{"compound": "CuYSe₂", "space_group": "P2₁/c", "method": "hybrid DFT (HSE06)", "calculated bandgap [eV]": 1.79}
{"compound": "Tl₂CN₂", "space_group": "P1̄", "method": "r2SCAN+rVV10", "calculated bandgap [eV]": 1.76}
{"compound": "NaYTe4", "space_group": "P4/nbm", "method": "hybrid DFT (HSE06)", "calculated bandgap [eV]": 0.59}
{"compound": "LaAsO₃", "space_group": "P2₁/m", "method": "hybrid DFT (HSE06)", "calculated bandgap [eV]": 3.96}
{"compound": "Hg8Cd3RuTe12", "space_group": "P1", "method": "hybrid DFT (HSE06)", "calculated bandgap [eV]": 0.00}
{"compound": "Pd₁₂Y₄P", "space_group": "Im3̄m", "method": "DFT (r2SCAN)", "calculated bandgap [eV]": 0.00}
{"compound": "CuN₃", "space_group": "I4₁/amd", "method": "r2SCAN+rVV10", "calculated bandgap [eV]": 1.08, "observed": "CuN3 (I41/a): band gap = 4.17 eV"}
{"compound": "Pt₅B₂", "space_group": "C2/c", "method": "DFT (r2SCAN)", "calculated bandgap [eV]": 0.00}
{"compound": "Mg₂GeO₄", "space_group": "Pnma", "method": "an optimally tuned hybrid with spin-orbit coupling", "calculated bandgap [eV]": 6.97, "observed": "Mg2GeO4 (spinel, Fd-3m): optical gap = 5.1 eV (film, spectroscopic ellipsometry)"}
{"compound": "MnBi₈Sb₃S₁₆Br₄", "space_group": "P1̄", "method": "hybrid DFT (HSE06)", "calculated bandgap [eV]": 0.00}
{"compound": "HgAg₂GeSe₂S₂", "space_group": "P1", "method": "DD-RSH-CAM with spin-orbit coupling", "calculated bandgap [eV]": 1.69}
{"compound": "Ru₁₆SnBi₇O₄₈", "space_group": "Cm", "method": "hybrid DFT (HSE06)", "calculated bandgap [eV]": 0.74}
{"compound": "Zr3GeO8", "space_group": "I-42m", "method": "DFT-PBEsol", "calculated bandgap [eV]": 4.06}
{"compound": "zinc-blende GaN", "space_group": "F4̄3m", "method": "DD-r2SCANH with spin-orbit coupling", "calculated bandgap [eV]": 3.43, "observed": "band gap = 3.28 eV (zincblende)"}
{"compound": "InHg₂CuS₄", "space_group": "Pmn2₁", "method": "hybrid DFT (HSE06)", "calculated bandgap [eV]": 0.73}
{"compound": "Al₇Ga₁₆In₈ScO₄₈", "space_group": "C2", "method": "r2SCANh", "calculated bandgap [eV]": 3.71}
{"compound": "CaNaBr₃", "space_group": "R3̄", "method": "hybrid DFT (HSE06)", "calculated bandgap [eV]": 5.86}
{"compound": "ilmenite-type SnMgO₃", "space_group": "R3̄", "method": "DD-r2SCANH with spin-orbit coupling", "calculated bandgap [eV]": 5.94, "observed": "SnMgO3 (phase not stated): optical gap = 3.38 eV (film, direct allowed, spray-deposited from 1:1 Mg:Sn solution, annealed at 500 C, Tauc plot)"}
{"compound": "Zr₅FeBa₂₄O₃₆", "space_group": "P1", "method": "hybrid DFT (HSE06)", "calculated bandgap [eV]": 2.58}
{"compound": "cotunnite-type CaF₂", "method": "DD-r2SCANH", "calculated bandgap [eV]": 13.26, "observed": "CaF2 (Fm-3m): band gap = 12.0 eV (298 K)"}
{"compound": "Cu₃RhSc₄", "space_group": "Pmmm", "method": "DFT (r2SCAN)", "calculated bandgap [eV]": 0.00}
{"compound": "SnZn₈Mg₂₃S₃₂", "space_group": "P4̄2m", "method": "r2SCANh", "calculated bandgap [eV]": 2.28}
{"compound": "ordered InAs₀.₇₅P₀.₂₅", "space_group": "Pmm2", "system": "start: r²SCAN", "method": "GW (G0W0 from r2SCAN)", "calculated bandgap [eV]": 0.57}
{"compound": "RuHf₅Ba₂₄O₃₆", "space_group": "P3̄", "method": "hybrid DFT (HSE06)", "calculated bandgap [eV]": 2.19}